Simulation summary

[rev-vdW-DF2 on r2SCAN+rVV10 geometries] organosilicate glass (SiCOH) with one methyl group to each Si (modelled as Si22C22O33H66), reaction Si-O + H2O → Si-OH + H-O of one molecule with one Si-O bond, at one 1.62 Å bond picked for a low transition state, with the attacked Si bonded to 3 O and 1 C, and the leaving O to 2 Si at an angle of 152° to the bond (remark: barely checked against measurements; the glass is a bond-switching model; probably about 0.2 eV too low, to judge by coupled cluster on molecules): transition-state energy relative to the gas-phase molecule and pristine glass = 0.98 eV, activation energy relative to the molecule's lowest-energy state next to the bond = 1.09 eV
[optB88-vdW//r2SCAN+rVV10] methylated amorphous SiO2 (a model of SiOCH), with 2.8 Si-CH3 and 1.4 OH per nm², reaction [C7H5O2]* + Ru(EtCp)2 → EtCp* + [C7H5O2]Ru(EtCp) (Ru(EtCp)2 = bis(ethylcyclopentadienyl)ruthenium) at a full inhibitor layer of benzoic acid (bound by PhCOOH + OH* → C7H5O2* + H2O; 0.7 per nm²), 1.45 nm² cell (remark: not checked against measurements; a higher saddle may lie on the way; from a constrained structure, not a true saddle; one patch of a glass that a learned potential made; the slab may have a lower form): transition-state energy referenced to the reactants at infinite separation = 2.90 eV, transition-state energy relative to the adsorbed state = 4.01 eV
[rev-vdW-DF2//r2SCAN+rVV10] amorphous WO3, OH coverage 4.1 nm⁻² (native WOx model), reaction [C4H9S]* + MoO2Cl2 → Cl* + [C4H9S]MoO2Cl at a full inhibitor layer of butanethiol (bound by BuSH + OH* → C4H9S* + H2O; 4.1 per nm²), surface cell area 1.46 nm² (remark: not checked against measurements; from a constrained structure, not a true saddle; one patch of a glass that a learned potential made): transition-state energy referenced to the reactants at infinite separation = 0.97 eV, transition-state energy relative to the adsorbed state = 1.56 eV
[HSE06-D3(BJ)//r2SCAN+rVV10] a-Si3N4 with an areal density of 4.3 per nm² for NH2 and 4.3 per nm² for NH, reaction RuO4 → RuO4* (in which the surface's Si-N bond parts) at a full inhibitor layer of CF3COOH (bound by CF3COOH + NH2* → C2O2F3* + NH3; 3.4 per nm²), surface cell area 1.16 nm² (remark: not checked against measurements; from a constrained structure, not a true saddle; its edge-sharing tetrahedra may be unusually reactive; one patch of a glass that a learned potential made; the slab has a lower form): transition-state energy referenced to the reactants at infinite separation = 2.52 eV, transition-state energy relative to the adsorbed state = 3.03 eV, E_TS(inhibited) − E_TS(uninhibited), each at its best site = 1.97 eV
[optB88-vdW//r2SCAN+rVV10] clean (0001) facet of Ru, reaction Ru(EtCp)(dmpd) → C14H19Ru* + H* (by C-H scission; Ru(EtCp)(dmpd) = (2,4-dimethylpentadienyl)(ethylcyclopentadienyl)ruthenium) at a full inhibitor layer of acetic acid (bound by AcOH → C2H3O2* + ½ H2; 7.6 per nm²), surface cell area 1.57 nm² (remark: not checked against measurements; from a constrained structure, not a true saddle; the inhibitors move aside, over an unknown barrier): transition-state energy referenced to the reactants at infinite separation = 3.35 eV, transition-state energy relative to the adsorbed state = 3.99 eV, E_TS(inhibited) − E_TS(uninhibited), each at its best site = 4.40 eV
[optB88-vdW//r2SCAN+rVV10] clean (110) facet of Mo, reaction MoCl5 → MoCl4* + Cl* at a full inhibitor layer of acetone (bound by acetone → C3H5O* + ½ H2; 4.6 per nm²), less one molecule per cell,, surface cell area 1.54 nm² (remark: not checked against measurements; from a constrained structure, not a true saddle; other bonds change too; the inhibitors move aside, over an unknown barrier): transition-state energy referenced to the reactants at infinite separation = -3.36 eV, transition-state energy relative to the adsorbed state = 1.06 eV
[rev-vdW-DF2//r2SCAN+rVV10] clean (110) facet of W, reaction HfCp(NMe2)3 → Hf(C5H5)(NMe2)2* + NMe2* (HfCp(NMe2)3 = (cyclopentadienyl)tris(dimethylamido)hafnium) at a full inhibitor layer of pyridine (bound by pyridine → C5H4N* + ½ H2; 4.7 per nm²), less one molecule per cell,, surface cell area 1.48 nm² (remark: not checked against measurements; a structure isn't fully relaxed; from a constrained structure, not a true saddle; the inhibitors move aside, over an unknown barrier): transition-state energy referenced to the reactants at infinite separation = 2.40 eV, transition-state energy relative to the adsorbed state = 3.36 eV, E_TS(inhibited) − E_TS(uninhibited), each at its best site = 4.78 eV
[optB88-vdW//r2SCAN+rVV10] amorphous HfO2 with 6.7 OH per nm², reaction O-H* + HfCp(OMe)3 → O-Hf(OMe)3* + CpH (HfCp(OMe)3 = (cyclopentadienyl)trimethoxohafnium) at a full inhibitor layer of bis(dimethylamino)dimethylsilane (bound by SiMe2(NMe2)2 + H* → SiC4H12N* + C2H7N; 1.7 per nm²), less one molecule per cell,, 1.19 nm² cell (remark: not checked against measurements; a higher saddle may lie on the way; one patch of a glass that a learned potential made): transition-state energy referenced to the reactants at infinite separation = -1.00 eV, transition-state energy relative to the adsorbed state = 0.99 eV, E_TS(inhibited) − E_TS(uninhibited), each at its best site = 0.63 eV